Na₉Sn₄ [Cmcm, no. 63], biaxial ε_∥ = +3%, (001) plane | LDA | density of states within about 0.4 eV of the Fermi energy: 0.288 states/eV per atom
CuPt-ordered GaAs₀.₅Sb₀.₅ [R3m, no. 160], biaxial ε_∥ = -2.25%, (0001) plane | r²SCAN+D3(BJ) | density of states within about 0.2 eV of the Fermi energy: 0.009 states/eV per atom